## orthorhombic Cu3PSe2S2 [Pmn21], temperature: 300, mass of: Se, mass: 127.6
Boltzmann equation in r²SCAN, with Se's mass set to 127.6 results
share of the lattice thermal conductivity that is tunnelling between modes at 300 K by the Boltzmann equation in r2SCAN, with one element's mass changed: 4.42 %
share of the heat-carrying phonons' scattering that is by four-phonon collisions at 300 K by the Boltzmann equation in r2SCAN, with one element's mass changed: 11.7 %
free path beyond which half of the heat is carried at 300 K by the Boltzmann equation in r2SCAN, with one element's mass changed: 93.4 nm
lattice thermal conductivity along a at 300 K by the Boltzmann equation in r2SCAN, with one element's mass changed: 2.67 W/(m K)
lattice thermal conductivity along b at 300 K by the Boltzmann equation in r2SCAN, with one element's mass changed: 2.26 W/(m K)
lattice thermal conductivity along c at 300 K by the Boltzmann equation in r2SCAN, with one element's mass changed: 2.99 W/(m K)

## Tl2Ag2GeTe4 [Fmm2]
r²SCAN+rVV10 results
bulk modulus: 32 GPa

## Ca3SnSe4 [P4/mmm]
strained cells' stresses (r²SCAN) results
longitudinal modulus, as AMSET was given it: 96 GPa

## rhombohedral KScO2 [R-3m]
DFT-r2SCAN results
density: 3.53 g/cm³
energy above competing phases: -108 meV/atom
cohesive energy: 5.66 eV/atom
measured: density = 3.46 g/cm³ (α-NaFeO2 type, powder)

## rhombohedral CaPb2RuO6 (11-23) [R-3]
DFT-r2SCAN results
surface energy: 0.77 J/m²

## Ta [Im-3m]
DFT-r2SCAN results
shear modulus: 67 GPa
Young's modulus: 181 GPa
measured: shear modulus = 70 GPa, Young's modulus = 186 GPa (body-centered cubic, 298 K)

## CaGdPd2As2 [Pmn21]
DFT-r2SCAN results
remark: the magnetic order is undecided
largest atomic moment: 7.05 μB
magnetisation: 0.00 T
size of the spin polarisation at Fermi level: 0.00 %
lead of parallel spins over the best other order: -3 meV per magnetic atom

## cubic YAg3O4 [Pm-3n]
DFT-r2SCAN results
bulk modulus: 146 GPa

## hexagonal CaHg3 [P63/mmc]
r²SCAN+rVV10 results
net magnetic moment: 0.00 μB per atom

## InO [I4/mmm]
DFT-r2SCAN results
formation energy: -1.55 eV per atom

## monoclinic Ba2Mg3F10 [C2/m]
DFT-r2SCAN results
static dielectric constant: 9.7

## tetragonal AuPb3 [I-42m]
isotropic Eliashberg theory in PBEsol, with spin-orbit coupling results
superconducting temperature by isotropic Eliashberg theory, with spin-orbit coupling: 3.8 K